DFT results

compound; space group; system; functional; remark; result
amorphous InGaZnO_x (In/Ga/Zn molar ratio 3/2/1); -; "Zn atom (bonded to 5 O; 3.63 Å from the defect) at interstitial H (charge -1; as a hydroxyl; nearest metals Ga at 2.5 Å, Ga at 2.6 Å, Ga at 2.6 Å, In at 2.8 Å and In at 2.8 Å)"; DFT (r2SCAN); "not checked against measurements; a learned potential made the glass; it may ionize in a larger cell; metals trap two of the electrons, and in HSE06 such forms are almost never as stable as charge +1; includes a lasting rearrangement of the glass; without the cell's charged background, about 0.2 eV higher per unit of positive charge; with the core hole its sign may differ"; "initial-state ΔBE(Zn 1s) vs. the Zn mean in the defect-free film -0.22 eV; initial-state contribution to the Zn 1s binding energy shift, referenced to the same atom with no defect present 0.12 eV"
ordered Hf₀.₅Zr₀.₅O₂; Pc, monoclinic; Mn_Hf, polar orthorhombic phase, Hf and Zr in alternate (001) planes, charge -1, spin 2, about C1 symmetry, nucleus: Zr with 7 O at 2.04 to 2.25 Å, 3.37 Å from the atom with the most spin; r2SCAN on HSE06 geometries; -; Voronoi atomic spin population ρ 0.003 electrons